compound & space group & method & result \\
\hline
Ca$_2$Fe$_2$O$_7$ & Fd$\bar{3}$m & hybrid DFT (HSE06) & sizes of the largest moments within atomic spheres (Fe) 2.99 μB; sizes of the largest moments within atomic spheres (O) 0.24 μB \\
MgMoRu2 & Fm-3m & DFT (r2SCAN) & interband ε2 (3 eV) 30; interband ε2 (5 eV) 10 \\